Calculated properties

Al4PSbAs2 in I-4, #82 by PBE+D3(BJ) (remark: doubtful: it includes the strain energy of another functional's geometry) -> enthalpy of mixing ΔH_mix from the I-42m end members Al4PAs3 and Al4PSb3 17.61 meV atom⁻¹